GGA-PBE run on Ge₃Si₂ (R3m, No. 160) finished: volume = 22 Å³ per atom
MACE-MPA-0 (machine-learned potential) run on TiTaMo2 (Fm-3m) finished: lowest optical phonon at the zone centre (negative if imaginary) = 154.4 cm⁻¹
GGA-PBEsol run on Ag₂PbGeTe₄ (Ama2, No. 40), -0.8% (001) biaxial strain (remark: doubtful: the gap is so narrow that the bands may be inverted) finished: mean electron mass = 0.29 electron masses
vdW-DF-cx run on ZrTaTi₂Si₄ (Pmmm, No. 47) (remark: doubtful: it includes the strain energy of another functional's geometry) finished: energy of formation = -0.5 eV per atom
optB86b-vdW run on Sn₄Si₄C₅Ge₃ (Pm, No. 6), -2.25% (100) biaxial strain finished: density of states within about 0.4 eV of the Fermi level = 0.151 states/eV per atom
GGA-PBEsol run on MgZn3O4 (Amm2) finished: longest distance from Zn to its first shell of neighbours = 2.021 Å
r2SCAN+D3(BJ)-ATM run on Ba₂AlSbO₆ (P4/mmm, No. 123) finished: mean electron mass = 0.30 electron masses
GW (G0W0 from PBE) run on greenockite (CdS) finished: calculated smallest direct gap = 1.889 eV [observed: band gap = 2.4 eV (295 K)]
DFT-LDA run on delta-WN, -0.8% uniaxial strain parallel to [11̄00] (remark: without LO-TO splitting) finished: top optical phonon = 509 cm⁻¹
r²SCAN run on CdMnCl₄, sheet, in-plane εxx = εyy = +2.4% finished: calculated band gap = 3.1 eV
GGA-PBE run on Sr₂BiNbO₆ (P4/mmm, No. 123), 5 GPa finished: lattice constant a = 4.223 Å, lattice constant c = 8.389 Å, density = 6.362 g/cm³, mean distance to the nearest neighbour = 2.218 Å, shortest distance from Sr to its first shell of neighbours = 2.947 Å, longest distance from Sr to its first shell of neighbours = 3.006 Å
DFT-LDA run on Mo₄SSe₇ (P3m1, No. 156) finished: calculated band gap = 0.5 eV
HSEsol run on Pb₂ZrTiO₆ (Pmm2, No. 25) (remark: doubtful: the result may have an error that comes from the set-up or the analysis) finished: calculated band gap = 3.3 eV
PBE+D3(BJ) run on Al₄Te₂SeS (P3, No. 143) finished: density = 3.719 g/cm³, mean distance to the nearest neighbour = 2.499 Å, lattice constant a = 6.673 Å, lattice constant c = 16.47 Å
TPSS run on In₃P₂Sb (I4̄m2, No. 119) finished: volume = 29 Å³ per atom
PET-MAD-S 1.6 (machine-learned potential) run on Ba2PdH6 (Cmce) finished: bulk modulus = 33 GPa
DFT-LDA run on AuAlO₂ (P4/mmm, No. 123) finished: density of states within about 0.2 eV of the Fermi level = 0.320 states/eV per atom, mean Fermi velocity = 2.185 10⁵ m/s
GGA-PBE run on TaWSe₈ (P422, No. 89) finished: volume = 23 Å³ per atom
r²SCAN run on CrSi (P63/mmc), spins ferromagnetic finished: density of states within about 0.4 eV of the Fermi level = 0.503 states/eV per atom, spin polarisation near the Fermi level = 32.42 %, largest spin moment on one atom = 2.354 μB
PET-OMat-S (machine-learned potential) run on CuAu-ordered InGaP2 (P-4m2) finished: lowest optical phonon at the zone centre (negative if imaginary) = 76.68 cm⁻¹
GGA-PBEsol run on half-Heusler HfNiSi, +3% (001) biaxial strain (remark: without LO-TO splitting) finished: top optical phonon = 325 cm⁻¹
HSE06@PBE run on Ag₂AlGaS₄ (I4̄, No. 82) finished: calculated band gap = 2.7 eV
GGA-PBE run on zincblende BP (F4̄3m, No. 216) finished: lattice constant a = 4.546 Å, density = 2.953 g/cm³, mean distance to the nearest neighbour = 1.969 Å, shortest distance from B to its first shell of neighbours = 1.969 Å, longest distance from B to its first shell of neighbours = 1.969 Å [observed: a = 4.538 Å, density = 2.9 g/cm³ (sphalerite, low-temperature form)]
GFN1-xTB (tight binding) run on wurtzite GaN (P63mc), +3.6% biaxial strain in the (0001) plane finished: lowest optical phonon at the zone centre (negative if imaginary) = 94.73 cm⁻¹